Computed values

crystal & symmetry & theory & density of states within about 0.4 eV of the Fermi energy [states/eV per atom] \\
\hline
Zr2Ti2Si3GeTe4 & C2 & OFR2 & 0.247 \\